Calculated properties

PBEsol run on NbScSr2O6 (C2/c) finished: density = 5.266 g/cm³, mean distance to the nearest neighbour = 2.113 Å, lattice constant a = 7.972 Å, lattice constant b = 8.094 Å, lattice constant c = 7.996 Å, β of the conventional cell = 90.02 °